Simulation summary

- Ag3Cu [#123], (110) slab, 8.0 Å thick layer: MS1 (remark: doubtful: it includes the strain energy of another functional's geometry) γ_surf 1.04 J/m2
- Na2Li2NpO5 [#8], (010) slab, 9.0 Å thick layer: CHGNet 0.3.0 (machine-learned potential) γ_surf 0.33 J/m2
- PtGeS [#29], (100) slab, 11.7 Å thick layer: PET-OMat-S+D3(BJ) (machine-learned potential) γ_surf 1.50 J/m2
- Ti2VC [P63/mmc], (11-20) surface, 7.3 Å film: vdW-DF3-opt2 (remark: doubtful: it includes the strain energy of another functional's geometry) γ_surf 2.31 J/m2
- ordered AgTe0.5SSe0.5 [#36], (010) slab, 8.4 Å thick layer: HSE06 γ_surf 0.03 J/m2
- CeIrSb [#62], (010) slab, 9.1 Å thick layer: PBEsol γ_surf 1.25 J/m2
- Nb2CN [#194], (11-20) slab, 4.7 Å thick layer: r2SCAN γ_surf 2.65 J/m2
- V3PO7 [#160], (11-20) slab, 8.0 Å thick layer: r²SCAN+D3(BJ)-ATM (remark: doubtful: it includes the strain energy of another functional's geometry) γ_surf 1.70 J/m2
- SrNiCu2 [#160], (11-20) slab, 10.3 Å thick layer: AM05 γ_surf 1.42 J/m2
- KGaPo2 [#140], (100) slab, 8.7 Å thick layer: PET-MAD-S 1.6 (machine-learned potential) γ_surf 0.26 J/m2
- RbK2OsO4 [#119], (100) slab, 15.8 Å thick layer: r²SCAN+rVV10 (remark: doubtful: the reference from which the result counts may be unsound) γ_surf 0.60 J/m2
- La4Zn2O [I4/mmm], (001) surface, 14.6 Å film: MACE-MPA-0 (machine-learned potential) γ_surf 0.59 J/m2
- Li2CdTl [F-43m], (110) surface, 7.1 Å film: LDA (remark: doubtful: it includes the strain energy of another functional's geometry) γ_surf 0.86 J/m2
- RhCo2Ni2Al5 [#123], (101) slab, 11.2 Å thick layer: PET-OMat-S (machine-learned potential) γ_surf 2.37 J/m2
- ZrCuSi2 [#129], (100) slab, 3.7 Å thick layer: PET-OMAD-S (machine-learned potential) γ_surf 1.87 J/m2
- ordered Sr0.5Ca0.5TiO3 [#121], (100) slab, 10.8 Å thick layer: MACE-MPA-0 (machine-learned potential) γ_surf 0.84 J/m2